{"formula": "InMnI3", "case": "(110) surface slab, slab thickness of about 8 Å, surface indexed in the ordered cell", "xc": "DFT (LDA)", "remark": "not the ground state", "net magnetization [μB/atom]": 1.00}